According to DFT (r2SCAN), amorphous Si41Ca25B19Al15 oxynitride with 10% N (remark: a learned potential made the glass) has a static relative permittivity ε_r of 6.73. According to DFT (r2SCAN), amorphous Ga50Ge30W20 oxide (remark: a learned potential made the glass) has a static relative permittivity ε_r of 9.99.